{"formula": "Ni2TeS", "sg": "P-6m2, no. 187", "xc": "r2SCAN+rVV10", "total magnetic moment per atom [μ_B/atom]": 0.00}